Simulation summary

Within PBEsol, Cu4S3O [I-42m] (at 2.5 GPa) (remark: without LO-TO splitting) is found to have a top optical phonon of 416 cm⁻¹.